| crystal | space group | case | method | remark | result |
|---|---|---|---|---|---|
| monoclinic HfO2 | P21/c | interstitial N, net spin 0 μB at charge -1 and 1 μB at charge -2 | HSE06 + one-dimensional multiphonon theory | one charge is never the lowest (negative U); the carrier changes its orbital on the way; one vibration describes it poorly; the host also self-traps holes; other routes probably dominate; such values missed their lab check badly, and real capture can be far faster | σp(T = 300 K) for direct multiphonon capture of a hole at a defect of charge -2 3e-23 cm²; σp(T = 150 K) for direct multiphonon capture of a hole at a defect of charge -2 6.6e-24 cm²; σp(T = 450 K) for direct multiphonon capture of a hole at a defect of charge -2 1.4e-22 cm²; nonradiative hole capture coefficient at 300 K, direct multiphonon emission, for a centre initially in charge state -2 2e-16 cm³/s; activation energy of the hole capture cross section near 300 K for charge state -2 0.09 eV |
| 4H-SiC | P63mc | vacancy of Si, on the quasi-cubic site of Si, net spin 2 μB at charge -2 and 1 μB at charge -3 | HISS + one-dimensional multiphonon theory with HSE06 coupling | from an extrapolated curve; such values missed their lab check badly, and real capture can be far faster | direct multiphonon-emission cross section for conduction-band electron capture at 300 K, q = -2 1e-20 cm² |
| β-silicon nitride | - | Si_i, total magnetization (μB): 1 for q = -3, 0 for q = -4, metastable minimum for q = -3 | r²SCAN + one-dimensional multiphonon theory with HSE06 coupling | an unsure charge correction; the repulsion is overstated; such values missed their lab check badly, and real capture can be far faster | direct multiphonon-emission cross section for conduction-band electron capture at 300 K, q = -3 3.6e-23 cm² |
| wurtzite gallium nitride | - | nearest-neighbor Sn_Ga–V_Ga pair, net spin moment: 1 μB for charge -1, 0 μB for charge -2 | HISS + one-dimensional multiphonon theory with HSE06 coupling | from an extrapolated curve; other routes probably dominate; such values missed their lab check badly, and real capture can be far faster | σp(T = 300 K) for direct multiphonon capture of a hole at a defect of charge -2 3.1e-21 cm² |
| InGaZnO4 | P2/m | vacancy of In, with its cations ordered, on the In site with 6 O neighbours at a mean 2.19 Å, net spin 2 μB at charge -1 and 1 μB at charge -2 | r²SCAN + one-dimensional multiphonon theory with HSE06 coupling | one charge is never the lowest (negative U); from an extrapolated curve; such values missed their lab check badly, and real capture can be far faster | direct multiphonon-emission cross section for conduction-band electron capture at 300 K, q = -1 1.6e-21 cm² |